formula, symmetry, method, excess of the least direct gap over the band gap by DD-r2SCANH [eV]
As3 Ba3 La1, R3c, DD-r²SCANH with spin-orbit coupling, 0.00
Na2Cd4S5, P3m1, DD-r²SCANH with spin-orbit coupling, 0.00
BaSiB2O6, P21/c, DD-r²SCANH with spin-orbit coupling, 0.01
B1 Bi1 Li6 N2, P1, DD-r²SCANH with spin-orbit coupling, 0.02
Cs3 F6 Sb1, R3, DD-r²SCANH with spin-orbit coupling, 0.12
lithium orthothiophosphate, P-43m, DD-r²SCANH, 0.24
β-C2S, P2_1/c, DD-r²SCANH, 0.00
Sr2ScF7, P21/c, DD-r²SCANH with spin-orbit coupling, 0.00
In1 O4 Pa1, P2/c, DD-r²SCANH with spin-orbit coupling, 0.20
Na2CuTaSe4, P-42m, DD-r²SCANH with spin-orbit coupling, 0.07
Be3 F9 K1 Mg1, R3, DD-r²SCANH, 0.06
Ge2 O6 Th1, P-31m, DD-r²SCANH with spin-orbit coupling, 0.17
KUOF5, I4mm, DD-r²SCANH with spin-orbit coupling, 0.00
Ba1 Hg1 O2, C2/m, DD-r²SCANH with spin-orbit coupling, 0.20
Ag2 Ba1 Ge1 S4, I-42m, DD-r²SCANH with spin-orbit coupling, 0.43
Ag1 Hg1 Rb1 Te2, I-4m2, DD-r²SCANH with spin-orbit coupling, 0.07